Calculated properties

Task: estimate the PET-OMAD-S (machine-learned potential) result for TaV4 (C2/m).
Answer: shear modulus (Hill average) 22.12 GPa, Young's modulus (Hill average) 63.54 GPa, Poisson's ratio (Hill average) 0.436, longitudinal speed of sound in a polycrystal 4.628 km/s, transverse speed of sound in a polycrystal 1.553 km/s and elastic Debye temperature 218.6 K

Task: estimate the r2SCAN result for Cd substituting for Sc (site 1 of 2) in Sc2InAlN4 (I-4m2) (1 in 8).
Answer: lattice constant a 4.497 Å, lattice constant c 8.861 Å, mean distance from the doped site to its 6 nearest neighbours 2.379 Å and change in volume per atom 0.865 %

Q: What does PBEsol give for MoNb (010) (Cmmm) (4.5 Å film)?
A: The surface energy is 2.75 J/m2.

Task: estimate the r2SCAN result for a (110) film of GaN (about 8 Å thick, with In for the outermost Ga).
Answer: ionization energy 4.68 eV

Q: What does SevenNet-0+D3(BJ) (machine-learned potential) give for CdZnMg10O12 (P-1)?
A: The bulk modulus is 147 GPa.

Task: estimate the vdW-DF-cx result for Ni4Co3FeB4 (Amm2) (remark: doubtful: it includes the strain energy of another functional's geometry).
Answer: formation energy -0.33 eV/atom

Task: estimate the r2SCAN result for NiPdCoFe3 (010) (Cm) (7.2 Å film).
Answer: density of states within about 0.2 eV of the Fermi level 0.758 states/eV per atom, spin polarisation near the Fermi level -63.31 % and largest spin moment on one atom 3.159 μB

Q: What does r2SCAN give for a Mg dopant on a Na site (Mg_Na) in sodium lanthanum oxide (NaLaO2) (I4_1/amd) (1 in 8)?
A: The calculated widest gap near the Fermi level is 2.852 eV and the calculated gap between filled and empty levels is 0.000 eV.

Q: What does PET-MAD-S 1.6 (machine-learned potential) give for rhombohedral germanium telluride (11-20) (22.9 Å film)?
A: The surface energy is 0.37 J/m2.

Task: estimate the PBE result for a freestanding sheet of Zn2PI (remark: doubtful).
Answer: electron affinity 2.93 eV

Task: estimate the PBEsol result for Pb6Te2SeS3 (C2/m).
Answer: density 8.102 g/cm³, mean distance to the nearest neighbour 2.998 Å, lattice constant a 7.488 Å, lattice constant b 12.99 Å, lattice constant c 7.486 Å and β of the conventional cell 109.6 °

Q: What does PBE give for the (010) surface of LaTiSi2 (Pmc21) (18.9 Å film)?
A: The work function is 2.67 eV.

Task: estimate the PBE result for the (001) surface of Au (Fm-3m) (14.6 Å film).
Answer: surface energy 0.86 J/m2
In the lab, Au (fcc, Fm-3m) shows a mean surface energy of 1.4 J/m².

Q: What does r2SCAN+rVV10 give for a sheet of GeBiSbTe4 (R3m) (1 layer) (remark: doubtful: it includes the strain energy of another functional's geometry)?
A: The formation energy is -0.11 eV/atom.

Task: estimate the PBE+U result for MnCdTe2 (11-20) (P3m1) (9.0 Å film) (remark: not the ground state).
Answer: largest spin moment on one atom 4.494 μB

Q: What does PBE+D3 give for NaLi3F4 (Pm-3m)?
A: The volume is 9.5 Å³/atom.

Task: estimate the PBE result for the (110) surface of rock-salt NaCl (Fm-3m) (4.0 Å film) (remark: doubtful: it includes the strain energy of another functional's geometry).
Answer: surface energy 0.27 J/m2
Experiment gives NaCl (Fm-3m) a surface energy of 0.3 J/m² (in air, splitting).

Task: estimate the PBE result for 2H-germanium (10-10) (3.5 Å film, hydrogen-capped).
Answer: ionization energy 4.71 eV

Task: estimate the PET-OMAD-S (machine-learned potential) result for the (100) surface of TiCuAl4 (P4/nmm) (6.1 Å film).
Answer: surface energy 1.21 J/m2

Q: What does MS2 give for rock-salt magnesium oxide (110) (9.0 Å film)?
A: The ionization energy is 4.77 eV.
Measurements on MgO (Fm-3m) find an ionisation energy of 6.7 eV (MIES).

Task: estimate the r2SCAN result for yttrium orthoaluminate (YAlO3) (Imma).
Answer: calculated widest gap near the Fermi level 4.947 eV and calculated gap between filled and empty levels 4.947 eV

Task: estimate the MACE-MPA-0 (machine-learned potential) result for the (110) surface of NiAg2Al5 (Pmm2) (9.3 Å film).
Answer: surface energy 0.65 J/m2

Q: What does PBEsol give for Ga2In2K (I4/mmm)?
A: The lattice constant a is 4.612 Å and the lattice constant c is 11.61 Å.

Task: estimate the Stillinger-Weber (force field) result for ordered CdSe0.75S0.25 (P-43m).
Answer: energy of mixing from CdS and CdSe in the F-43m structure 3.546 meV/atom